First-principles data

We ran PBE on Zn2MgWO6 (I4/m) and found that its lowest Γ-point phonon frequency excluding acoustic modes (imaginary reported as negative) is -256.1 cm⁻¹, its one-third of the trace of the high-frequency dielectric tensor is 5.946 and its n_∞ (orientational average) is 2.438.
When Re2Se3Te (P-3m1) is calculated with PBE+D3(BJ) (remark: without LO-TO splitting), the highest optical phonon frequency at Γ is 241 cm⁻¹.
We ran vdW-DF-C09 on HfWTi2O8 (Pm) and found that its volume per atom is 11.1 Å³ per atom.
We ran PET-MAD-S 1.6 (machine-learned potential) on Ag2InSn (P4/mmm) (biaxially strained by +1% in the (001) plane) and found that its volume per atom is 21.1 Å³ per atom.